1. La_Ti in a-TiSi, mean value over the sites sampled: r²SCAN (remark: not checked against measurements; a learned potential made the glass; some hops differ from the host atom's; only 1 site gave a value; sites were chosen for an easy hop of the host's atom) activation energy of the vacancy hop relative to that of Ti itself (difference in barriers minus vacancy binding) -1.51 eV
2. Li_Ti in a-TiSi, mean value over the sites sampled: r²SCAN (remark: not checked against measurements; a learned potential made the glass; only 2 sites gave a value; sites were chosen for an easy hop of the host's atom) activation energy of the vacancy hop relative to that of Ti itself (difference in barriers minus vacancy binding) -0.76 eV
3. Nb_Ti in a-Ti42Si8N50, mean value over the sites sampled: PBEsol on r2SCAN geometries (remark: not checked against measurements; a learned potential made the glass; other atoms move most in some hops; sites were chosen for an easy hop of the host's atom) activation energy of the vacancy hop relative to that of Ti itself (difference in barriers minus vacancy binding) 0.28 eV